According to r2SCAN+rVV10, hexagonal gallium nitride (11-20) deposited on monoclinic ScAl3N4(010) [wurtzite (11-20)] has a work of separation of 4.33 J m⁻², a shortest distance across the interface of 1.89 Å and a dipole-induced potential shift at the interface of 1.28 eV.

At the r2SCAN+rVV10 level, cubic titanium carbide (100) deposited on cubic barium stannate (100) (remark: this method failed a lab check: work of separation) shows a work of separation of 2.55 J m⁻².

At the r2SCAN+rVV10 level, trigonal calcium magnesium nitride (0001) deposited on rhombohedral RbHoSe2(10-14) shows a work of separation of 0.667 J m⁻², a shortest distance across the interface of 2.19 Å and a dipole-induced potential shift at the interface of -0.668 eV.

According to r2SCAN+rVV10, Ir(001) on GeO2(110) (rutile structure) (remark: this method failed a lab check: a work of adhesion's change between two substrates) has a work of separation of 1.69 J m⁻², an effective work of adhesion min(W_sep, 2γ_metal) of 1.69 J m⁻² and a Young's contact angle of 122 °.